First-principles data

- amorphous oxide of In and Zn in the atomic ratio 2:1, O atom (bonded to 2 In and 2 Zn; 2.81 Å from the defect) at an O vacancy holding two H (charge 0; as two H on metals; the missing O was bonded to 2 In and 2 Zn; nearest metals Zn at 2.1 Å, In at 2.3 Å, In at 2.5 Å, In at 3.0 Å and Zn at 3.3 Å): r²SCAN (remark: not checked against measurements; a learned potential made the glass; includes a lasting rearrangement of the glass; with the core hole its sign may differ) initial-state contribution to the O 1s binding energy shift from the average over O atoms in the defect-free film 0.27 eV, O 1s binding energy shift without final-state effects, relative to the same atom in the absence of the defect 0.33 eV